Calculated properties

rev-vdW-DF2 run on NO on W(110) (remark: some starts fell apart, so it may be short-lived) finished: shortest N-W distance (adsorbate N, surface W) = 2.03 Å, shortest O-W distance (adsorbate O, surface W) = 1.97 Å, N–O bond length in the adsorbate = 1.45 Å